{"compound": "ZrTi2Ag", "space_group": "P4/mmm", "method": "PBEsol+SOC", "average DOS within approximately ±0.2 eV of the Fermi level [states/eV per atom]": 0.959, "⟨v_F⟩ [10⁵ m/s]": 2.222}
{"compound": "Pb3SnO6", "space_group": "R-3", "system": "at 1.5 GPa", "method": "HSE", "relative change in volume ΔV/V_0 [%]": -1.196}
{"compound": "Y3PtGa3Si2", "space_group": "P-62m", "method": "SOGGA", "average DOS within approximately ±0.2 eV of the Fermi level [states/eV per atom]": 0.414}
{"compound": "InSbS₃", "space_group": "No. 12", "method": "HSE06+D3(BJ)", "lowest zone-center optical phonon frequency (negative if imaginary) [cm⁻¹]": -27.56}
{"compound": "Ga₃B₂As₅", "space_group": "No. 119", "system": "on the lattice of Al3B2As5", "method": "HSE", "calculated smallest direct gap [eV]": 1.003}
{"compound": "AlGa₃N₃P", "space_group": "No. 160", "method": "r²SCAN", "CBM effective mass [m_0]": 0.19}
{"compound": "Fe₄HfMg", "space_group": "No. 216", "method": "PET-OMat-S (machine-learned potential)", "ΔH_f [eV per atom]": -0.16}
{"compound": "Zr₄TiS₃Se₇", "space_group": "No. 156", "method": "r2SCAN+D3(BJ)", "theoretical density [g/cm^3]": 4.901, "average nearest-neighbor distance ⟨d_NN⟩ [Å]": 2.612, "lattice parameter along the a axis [Å]": 3.707, "unit-cell edge length c [Å]": 30.22, "average nearest-neighbor distance at the 6-coordinate Ti site [Å]": 2.585}
{"compound": "InTlSr₂Br₂Cl₄", "space_group": "No. 1", "method": "vdW-DF-cx", "remark": "doubtful: it relaxed to a cell whose proportions differ from the given one's by over 8%", "CBM effective mass [m_0]": 1.09}
{"compound": "Hf₂SiO", "space_group": "No. 194", "system": "+1.5% biaxial strain in the (0001) plane, other dimensions held", "method": "r²SCAN", "average DOS within approximately ±0.2 eV of the Fermi level [states/eV per atom]": 0.287, "ΔE vs. the undeformed cell [meV/atom]": 7.414, "average in-plane stress (σ_xx + σ_yy)/2 (tensile > 0) [GPa]": 5.272}
{"compound": "V₃Ge", "space_group": "No. 123", "method": "GGA-PBEsol", "average DOS within approximately ±0.2 eV of the Fermi level [states/eV per atom]": 0.977, "⟨v_F⟩ [10⁵ m/s]": 2.291, "direction-averaged ω_p [eV]": 3.753, "intraband plasma energy for polarisation parallel to the basal plane [eV]": 3.433, "c-axis unscreened plasma energy [eV]": 4.322, "direction-averaged ρλ [10⁻¹⁶ Ω m²]": 9.584}
{"compound": "GaLuAg₂Se₂Te₂", "space_group": "No. 5", "method": "B3PW91", "calculated smallest direct gap [eV]": 2.309}